Calculated properties

Ni4SeO3 [I-42m]; HISS; energy of mixing ΔE<sub>mix</sub> (reference states: NiO and NiSe, both in space group P42/mmc): 273.2 meV/atom